Sc2TeSe (space group P-6m2) by rev-vdW-DF2 (remark: doubtful: it includes the strain energy of another functional's geometry) → formation energy -1.41 eV per atom